Simulation summary

| Compound | System | Functional | Remark | Largest spin moment on one atom [μB] |
|---|---|---|---|---|
| ScCoGe | (10-10) film, about 11 Å thick (on the ordered crystal's own axes), with Hf for the outermost Sc | LDA | doubtful | 0.002 |